Calculated properties

When Mn$_6$CdO$_8$ in Fm$\bar{3}$m is calculated with PBE+U, the largest spin moment on one atom is 4.270 μB. When Ge$_4$S$_2$SeTe in Pm is calculated with GW (G0W0@PBE), the calculated smallest direct gap is 1.035 eV. When a sheet of ScSbSeTe2 is calculated with DFT-PBEsol (remark: doubtful), the electron affinity is 4.6 eV. In experiments on PbPtF6 (R-3m), a = 7.23, c = 7.07 Å (BaGeF6 type, powder) and the density is 7.98 g/cm³ (BaGeF6 type, powder). When PbPtF$_6$ in R$\bar{3}$m is calculated with DFT-PBE, the lattice constant a is 7.462 Å, the lattice constant c is 7.167 Å, the density is 7.442 g/cm³ and the mean distance to the nearest neighbour is 2.068 Å.